First-principles data

*MoO$_{2}$ → *MoO + *O over Mo(110) by r2SCAN+rVV10//rev-vdW-DF2 (remark: this method puts whole depositions too far uphill) => Δ$_{r}$E for separately adsorbed species -0.01 eV
amorphous SiBCN containing 8 atomic percent hydrogen (modeled as Si$_{28}$B$_{24}$N$_{54}$C$_{8}$H$_{10}$), reaction Si-N + H2 → Si-H + H-N of one molecule with one Si-N bond, at one 1.9 Å bond picked for a low product, with the attacked Si bonded to 3 N and 1 C, and the leaving N to 1 B and 2 Si at angles of 103° and 154° to the bond by r2SCAN on r2SCAN+rVV10 geometries (remark: the same calculation in r2SCAN+rVV10 missed its lab check on reaction energies; the glass is a bond-switching model; other bonds change too; this glass's gap and easiest reactions may be those of defects) => Δ$_{r}$E relative to the infinitely separated molecule and glass, negative if exoergic -1.70 eV
TiN(111) + 1 ML O (next-layer N sites) + 1/3 ML H (on O), reaction O-H* + Hf(NO3)4 → O-Hf(NO3)3* + HNO3, lateral cell area: 0.93 nm² by rev-vdW-DF2//r2SCAN+rVV10 (remark: not checked against measurements; the gaseous product is hardly bound there) => E(adsorbed products) − E(separated reactants) -0.44 eV
CH$_{3}$CH* + O* -> CH$_{3}$C* + OH* on Ni (111) by RPBE//rev-vdW-DF2 (remark: not checked against measurements) => Δ$_{r}$E for separately adsorbed species -0.41 eV
β-Si3N4(0001) with 6.0 Si-H and 6.0 NH per nm², reaction Si-H* + HfCl4 → Si-HfCl3* + HCl, 1.50 nm² cell by rev-vdW-DF2//r2SCAN+rVV10 (remark: not checked against measurements) => E(adsorbed products) − E(separated reactants) 1.47 eV, reaction energy from the separated reactants to the separated products 1.62 eV, energy of desorption of the volatile product 0.15 eV
SiF$_{2}$I$_{2}$* → SiF$_{2}$I* + I* step on ruthenium/silicon-terminated CsCl-type RuSi(110) by optB88-vdW//rev-vdW-DF2 (remark: not checked against measurements; an adsorbed state has a lower form, perhaps behind a barrier) => Δ$_{r}$E for separately adsorbed species -1.84 eV
a-Al$_{2}$O$_{3}$ (7.2 OH/nm²), reaction Mo(C6H6)2 → Mo(C6H6)* + C6H6 at a full inhibitor layer of acetylacetone (enol) (bound by Hacac + OH* → C5H7O2* + H2O; 3.6 per nm²), less one molecule per cell,, lateral cell area: 1.11 nm² by optB88-vdW//r2SCAN+rVV10 (remark: not checked against measurements; a structure isn't fully relaxed; one patch of a glass that a learned potential made; the slab has a lower form) => reaction energy from the separated reactants to the separated products 1.69 eV
reaction Al(Me-amd)(CH3)2* → Al(Me-amd)(CH3)* + CH3* on Co(0001), Me-amd: N,N'-dimethylacetamidinate by rev-vdW-DF2 (remark: this method puts whole depositions too far uphill) => Δ$_{r}$E for separately adsorbed species -0.41 eV
conversion of the ring species cyclo[CH(O)CH$_{2}$CH$_{2}$CHCHCH$_{2}$CH$_{2}$CH]* to cyclo[CCH$_{2}$CH$_{2}$CH(O)CHCH$_{2}$CH$_{2}$CH]* with release of H* onto Rh(111) by RPBE//rev-vdW-DF2 (remark: not checked against measurements) => Δ$_{r}$E for separately adsorbed species -0.24 eV
amorphous HfO2 with 6.7 OH per nm², reaction O-H* + HfCp(NMe2)3 → O-Hf(C5H5)(NMe2)2* + HNMe2 (HfCp(NMe2)3 = (cyclopentadienyl)tris(dimethylamido)hafnium) at a full inhibitor layer of hexanethiol (bound by HexSH + OH* → C6H13S* + H2O; 4.2 per nm²), less one molecule per cell,, 1.19 nm² cell by HSE06-D3(BJ)//r2SCAN+rVV10 (remark: not checked against measurements; a surface atom is drawn up, over an unknown barrier; one patch of a glass that a learned potential made) => E(adsorbed products) − E(separated reactants) 0.27 eV, reaction energy from the separated reactants to the separated products 0.21 eV
the reaction CH2NC(CH3)NC* → CH3CNCH2* + CN* on Ni-terminated δ-Ni2Si(100) (axes b < a < c) by r2SCAN+rVV10//rev-vdW-DF2 (remark: not checked against measurements) => Δ$_{r}$E for separately adsorbed species -0.54 eV
*CH$_{2}$C(O)CHCHCHCH → *CHCHCHCHC(CH)O + *H over Ir(211) by RPBE//rev-vdW-DF2 (remark: not checked against measurements) => Δ$_{r}$E for separately adsorbed species -0.13 eV
*CH$_{3}$NHCCH$_{2}$ → *CH$_{2}$CNHCH$_{2}$ + *H over Ru(0001) by rev-vdW-DF2 (remark: not checked against measurements) => Δ$_{r}$E for separately adsorbed species -0.20 eV
a-Ta$_{2}$O$_{5}$ (4.7 OH/nm²), reaction Ru(acac)3 → Ru(acac)2* + acac* (Ru(acac)3 = tris(acetylacetonato)ruthenium), lateral cell area: 1.27 nm² by optB88-vdW//r2SCAN+rVV10 (remark: not checked against measurements; one patch of a glass that a learned potential made; other bonds change too; the slab has a lower form) => E(adsorbed products) − E(separated reactants), with the surface annealed -0.21 eV
hydroxylated monoclinic ZrO$_{2}$(-111) with 4.5 bridging OH nm⁻², reaction [C4H10O3P]H* + MoO2Cl2 → [C4H10O3P]MoOCl2(OH)* at a full inhibitor layer of butylphosphonic acid (bound by BuPO3H2 + OH* → PC4H10O3* + H2O; 4.5 per nm²), less one molecule per cell,, lateral cell area: 1.33 nm² by HSE06-D3(BJ)//r2SCAN+rVV10 (remark: not checked against measurements; a chelated product may be lower; the reference layer relaxed to a lower form) => E(adsorbed products) − E(separated reactants) -0.21 eV
α-cristobalite SiO2(101) with 4.9 single silanols per nm², reaction O-SiH(NMe2)2* + NH2 → O-SiH(NMe2)(NMeCH2)* + NH3 (hydrogen abstraction by a radical; following O-H* + SiH(NMe2)3 → O-SiH(NMe2)2* + HNMe2; the grafted Si is bonded to one O of the surface), 1.63 nm² cell by rev-vdW-DF2//r2SCAN+rVV10 (remark: not checked against measurements) => reaction energy from separated reactants to separated products -0.78 eV, ΔE (separated reactants → adsorbed products, before desorption) -0.95 eV, ΔE$_{des}$ (gaseous product) 0.17 eV
*OC(O)CFO → *OC(O)CO + *F over Cu(111) by RPBE//rev-vdW-DF2 (remark: not checked against measurements) => Δ$_{r}$E for separately adsorbed species 1.02 eV
elementary step CCCCC* + * → CCC* + C2* on Al-terminated RuAl(100) by RPBE//rev-vdW-DF2 (remark: not checked against measurements) => Δ$_{r}$E for separately adsorbed species 1.07 eV
fluorinated bixbyite Y$_{2}$O$_{3}$(111) at a bridging F coverage of 3.1 nm⁻², etch step HCl(g) → Cl (on 3 Y) + H (on 1 O) (HCl splitting its H-Cl bond, starting over Y and O), periodic slab with a lateral area of 1.94 nm² by HSE06-D3(BJ)//r2SCAN+rVV10 (remark: not checked against measurements) => reaction energy from separated reactants to product -2.79 eV
porous organosilicate glass (SiCOH) with two methyl groups to three Si (modelled as Si27C18O45H54), reaction Si-O + HCl → Si-Cl + H-O of one molecule with one Si-O bond, at one 1.62 Å bond picked as typical, with the attacked Si bonded to 3 O and 1 C, and the leaving O to 2 Si at an angle of 150° to the bond by PBE0-D3(BJ) on r2SCAN+rVV10 geometries (remark: the same calculation in r2SCAN+rVV10 missed its lab check on reaction energies; the glass is a bond-switching model) => Δ$_{r}$E relative to the infinitely separated molecule and glass, negative if exoergic 0.39 eV
CHOH* decomposition to CH* + OH* on an Si-terminated IrSi(011) slab with axes labelled so that b < a < c by RPBE//rev-vdW-DF2 (remark: not checked against measurements) => Δ$_{r}$E for separately adsorbed species -0.73 eV
dissociation of Al(CH$_{3}$CH(CH$_{3}$)O)Cl* into AlCl* and CH$_{3}$CH(CH$_{3}$)O* on Al-terminated γ-TiAl(110) by r2SCAN+rVV10//rev-vdW-DF2 (remark: this method puts whole depositions too far uphill; the slab's lower magnetic state isn't used) => Δ$_{r}$E for separately adsorbed species 0.42 eV
surface reaction CH$_{2}$OH_ads → CH$_{2}$_ads + OH_ads at the Al/Ni-terminated (110) surface of NiAl by rev-vdW-DF2 (remark: not checked against measurements) => Δ$_{r}$E for separately adsorbed species -0.55 eV
bare Ta(110), reaction MoOCl4 → MoCl4* + O*, 1.23 nm² cell by RPBE//r2SCAN+rVV10 (remark: not checked against measurements) => E(adsorbed products) − E(separated reactants) -5.92 eV
the reaction SiClF2* → SiF2* + Cl* on Si-terminated hexagonal MoSi2(10-11) by r2SCAN+rVV10//rev-vdW-DF2 (remark: not checked against measurements) => Δ$_{r}$E for separately adsorbed species -0.65 eV
CH$_{2}$NH$_{2}$* → CHNH$_{2}$* + H* on the Si-terminated CoSi$_{2}$(111) surface by rev-vdW-DF2 (remark: not checked against measurements) => Δ$_{r}$E for separately adsorbed species 0.07 eV
Si$_{2}$H$_{6}$* → SiH$_{3}$SiH$_{2}$* + H* on Si-precovered Ni/Si-terminated NiSi(111) (2.6 Si/nm²), simulation cell of 1.16 nm² in the surface plane by r2SCAN+rVV10//rev-vdW-DF2 (remark: not checked against measurements) => Δ$_{r}$E for separately adsorbed species -0.96 eV
hydroxylated hexagonal La2O3(0001), with 10.0 OH per nm², reaction O-Hf(C5H5)(NMe2)2* + H2O → O-Hf(C5H5)(NMe2)(OH)* + HNMe2 (co-reactant's ligand exchange; following O-H* + HfCp(NMe2)3 → O-Hf(C5H5)(NMe2)2* + HNMe2; the grafted Hf is bonded to one O and one OH of the surface), 1.20 nm² cell by HSE06-D3(BJ)//r2SCAN+rVV10 (remark: not checked against measurements; other bonds change too) => reaction energy from separated reactants to separated products -1.26 eV
the reaction Al(CH3CH(CH2)CH3)(CH3CH(CH3)O)* → Al(CH3CH(CH3)O)* + CH3CH(CH2)CH3* on Al-terminated Al3Ti(110) by optB88-vdW//rev-vdW-DF2 (remark: this method puts whole depositions too far uphill) => Δ$_{r}$E for separately adsorbed species 1.03 eV
adsorbate-free MgO(100), etch step *Mg + *OH + HCl(g) → *Mg-Cl + H2O(g) (HCl turning OH into H2O; once the site has reacted with 1 HCl), periodic slab with a lateral area of 1.41 nm² by RPBE//r2SCAN+rVV10 (remark: not checked against measurements; the product is barely a minimum) => energy of the adsorbed products relative to the separated reactants 0.63 eV, E$_{des}$ of the gaseous product -0.17 eV
Si$_{2}$N$_{2}$O in non-crystalline form, reaction Si-O + HF → Si-F + H-O of one molecule with one Si-O bond, attack on Si bonded to 1 O and 3 N, cleaving one typical 1.64 Å bond to O that bridges 2 Si at 122° by PBE0-D3(BJ) on r2SCAN+rVV10 geometries (remark: the same calculation in r2SCAN+rVV10 missed its lab check on reaction energies; a learned potential made the glass; other bonds change too; the attacked bond doesn't fully break) => Δ$_{r}$E relative to the infinitely separated molecule and glass, negative if exoergic 1.28 eV
Si(110) surface with each topmost Si atom bonded to one H atom, etch step (*Si)(*SiH)SiH2 + H(g) → (*SiH)SiH3 + *Si• (H• breaking the Si-Si back bond; once the site has reacted with 1 H2), periodic slab with a lateral area of 1.25 nm² by rev-vdW-DF2//r2SCAN+rVV10 (remark: not checked against measurements) => reaction energy from separated reactants to product -1.56 eV